DFT results

Compound & Space group & System & Functional & Remark & Result & measured \\
\hline
IrHf$_2$(100) & I4/mmm, #139 & 4.9 Å slab & DFT (PBEsol) & - & surface energy 2.71 J/m2 & - \\
Cu$_2$BeI$_4$(101) & I$\bar{4}$2m, #121 & 10.5 Å slab & HISS+SOC & - & ionization energy 6.41 eV & - \\
MoTi(010) & Pmmn, #59 & 14.1 Å slab & HSEsol & - & calculated band gap 0.00 eV & - \\
NbAs$_2$ & C2/m, #12 & - & rev-vdW-DF2 & doubtful: it includes the strain energy of another functional's geometry & formation energy -0.53 eV/atom & - \\
Pt$_3$Fe & P4/mmm, #123 & Re incorporated on the Fe sublattice (Re$_\text{Fe}$), 1/8 substitution & PBEsol+DMFT & - & largest lasting moment of a d shell in the paramagnet 2.929 μB; largest instantaneous moment of a d shell 3.063 μB & - \\
RhSrAs & P2$_1$3, #198 & - & DFT (r2SCAN) & - & formation energy -1.01 eV/atom & - \\
CoMg$_4$ & C2/c, #15 & - & DFT (PBEsol) & - & density of states within about 0.4 eV of the Fermi level 0.575 states/eV per atom; spin polarisation near the Fermi level -32.38 %; largest spin moment on one atom 1.016 μB & - \\
Zn$_3$AuCa & - & thin film exposing the (100) face, ~8 Å thick, outermost Au replaced by Ag & hybrid DFT (HSE06) & - & density of states within about 0.2 eV of the Fermi level 0.362 states/eV per atom & - \\
CuFeO$_3$ & R$\bar{3}$, #148 & neutral Cu-on-Fe antisite defect (Cu$_\text{Fe}$), 40-atom supercell, referenced to the pure elements & r²SCAN+rVV10 & not the ground state & formation energy 2.71 eV & - \\
AlGa$_3$La(100) & I4mm, #107 & 11.2 Å slab & DFT (r2SCAN) & - & work function 3.86 eV & - \\
GaMo$_4$GeC$_2$ & P$\bar{6}$m2, #187 & Sb incorporated on the Ge sublattice (Sb$_\text{Ge}$), 1/4 substitution & DFT (PBEsol) & - & density of states within about 0.4 eV of the Fermi level 0.580 states/eV per atom & - \\
stannite ZnCu$_2$GeS$_4$ & I$\bar{4}$2m, #121 & Mo incorporated on the Cu sublattice (Mo$_\text{Cu}$), 1/10 substitution & DFT (r2SCAN) & - & substitution energy 2.70 eV & - \\
Zn$_2$BeTe$_3$(100) & Imm2, #44 & 8.4 Å slab & hybrid DFT (HSE06) & - & electron affinity 2.93 eV & - \\
Sn$_6$Cu$_5$Co(11$\bar{2}$0) & R$\bar{3}$, #148 & 3.5 Å slab & DFT (r2SCAN) & - & surface energy 0.82 J/m2 & - \\
PtIrGe$_4$(110) & I4$_1$/amd, #141 & 8.4 Å slab & hybrid DFT (HSE06) & - & calculated band gap 0.00 eV & - \\
Zn$_2$Hg$_2$S$_3$Te & P3m1, #156 & - & DFT (r2SCAN) & - & formation energy -0.46 eV/atom & - \\
mullite-type Al$_4$Bi$_2$O$_9$ & - & Zr incorporated on the Bi sublattice (Zr$_\text{Bi}$), 1/4 substitution & WC & doubtful: it includes the strain energy of another functional's geometry & substitution energy -3.62 eV & - \\
Co$_5$Ge$_3$ & P6$_3$/mcm, #193 & - & PET-OMat-S (machine-learned potential) & - & bulk modulus 149 GPa & - \\
Zn$_2$GeO$_4$ & I$\bar{4}$2d, #122 & - & HSE06+BSE & - & reflectance at 589 nm 10.30 %; refractive index at 589 nm 1.946 & Zn2GeO4 (hexagonal, R-3): refractive index 1.769 (at 589 nm, in the basal plane) \\
WTa$_5$ & Cmmm, #65 & - & r²SCAN+SOC & - & density of states within about 0.2 eV of the Fermi level 1.094 states/eV per atom & - \\
BiAuPd$_4$Mg$_2$(11$\bar{2}$0) & R$\bar{3}$m, #166 & 6.8 Å slab & DFT (r2SCAN) & - & density of states within about 0.2 eV of the Fermi level 0.550 states/eV per atom & - \\
FrKCl2 & R-3m & (11-20) surface, 9.3 Å film & r²SCAN+D3(BJ) & - & electron affinity 1.07 eV & - \\
GaInO$_3$ II & - & Co incorporated on the Ga sublattice (Co$_\text{Ga}$), 1/8 substitution & r²SCAN+rVV10 & - & net spin moment of the cell 4 μB; largest spin moment on one atom 2.958 μB & - \\
NbTiHf$_2$N$_4$ & I$\bar{4}$m2, #119 & - & hybrid DFT (HSE06) & - & calculated band gap 0.00 eV & - \\
Hf$_4$P$_5$ & I4/m, #87 & - & TPSS & - & density of states within about 0.4 eV of the Fermi level 0.286 states/eV per atom & - \\
CuRu$_2$O$_6$ & P4$_2$/mnm, #136 & neutral Cu vacancy defect (Vac$_\text{Cu}$), 36-atom supercell, referenced to the pure elements & DFT (PBEsol) & - & formation energy 1.85 eV & - \\
In$_2$Tl$_3$I$_5$ & C2/m, #12 & - & hybrid DFT (HSE06) & - & calculated band gap 2.32 eV & - \\
Ir$_2$VTiY & F222, #22 & - & hybrid DFT (HSE06) & - & calculated band gap 0.00 eV & - \\
Bi$_2$La$_7$SbN$_2$ & I4/mmm, #139 & - & DFT (PBEsol) & - & density of states within about 0.4 eV of the Fermi level 0.750 states/eV per atom & - \\
BiCs$_4$SbO$_5$ & Cm, #8 & - & DFT (r2SCAN) & - & volume 27.9 Å³/atom & - \\
ZnCuPt$_2$ & P4/mmm, #123 & Ga incorporated on the Zn sublattice (Ga$_\text{Zn}$), 1/8 substitution & DFT (r2SCAN) & doubtful: the average over energy may be far from the value at the Fermi level itself, and can even change the other way & density of states within about 0.4 eV of the Fermi level 0.473 states/eV per atom & - \\
ScZrRh2 & P4/mmm & Nb substituting for Sc, 1 in 8 & hybrid DFT (HSE06) & - & density of states within about 0.4 eV of the Fermi level 0.425 states/eV per atom & - \\